Simulation summary

Formula & Symmetry & Case & Theory & Result \\
\hline
LaMgSnSb & P4/nmm & (102) surface & RPBE & adsorption energy of N by RPBE -0.41 eV \\
Ba2Ge (101) surface & Pnma & - & RPBE & adsorption energy of N by RPBE -0.43 eV \\
ReRh2Ir (001) surface & P4mm & - & RPBE & adsorption energy of N by RPBE -0.31 eV; adsorption energy of O by RPBE 0.49 eV; adsorption energy of N less that of O by RPBE -0.80 eV \\
Th2NiC2 (110) surface & I4/mmm & - & RPBE & adsorption energy of N by RPBE -0.64 eV \\